First-principles data

HSEsol run on (100)-oriented Y6In5Ga surface (Cmmm, orthorhombic), 7.8 Å film finished: workfunction = 3.82 eV
DFT-PBEsol run on (110)-oriented orthorhombic dicobalt silicide surface, 7.3 Å film finished: workfunction = 4.74 eV
vdW-DF2 run on (110)-oriented RuPtNi3Al5 surface (P4mm, tetragonal), 8.4 Å film finished: workfunction = 4.98 eV
SOGGA run on LuAgSn (P63mc), (11-20) surface, 9.2 Å film finished: workfunction = 3.95 eV
DFT-HSE06 run on (111)-oriented L12 TaRh3 surface, 6.7 Å film finished: workfunction = 5.04 eV
rev-vdW-DF2 run on Ca2Pd2Bi (P4/mbm), (100) surface, 11.6 Å film finished: workfunction = 3.18 eV
DFT-HSE06 run on (001)-oriented Fe3Co2 surface (I4/mmm, tetragonal), 14.1 Å film (remark: doubtful) finished: workfunction = 3.60 eV
DFT-r2SCAN run on (100)-oriented VSnO4 surface (I41md, tetragonal), 9.8 Å film finished: workfunction = 5.28 eV
DFT-HSE06 run on (11-20)-oriented YAuSi surface (P-6m2, hexagonal), 6.4 Å film finished: workfunction = 4.14 eV
DFT (LDA) run on (001)-oriented orthorhombic platinum silicide surface, 5.9 Å film finished: workfunction = 4.89 eV [measured: PtSi (Pnma): work function = 5.4 eV (300 K)]
DFT-PBEsol run on Ti2Al3, (100)-oriented film, about 8 Å thick ({110} on the underlying cubic axes), with Si for the outermost Al finished: workfunction = 3.92 eV
DFT-PBEsol run on (110)-oriented PdAu2Sn4 surface (C2/m, monoclinic), 3.9 Å film finished: workfunction = 4.40 eV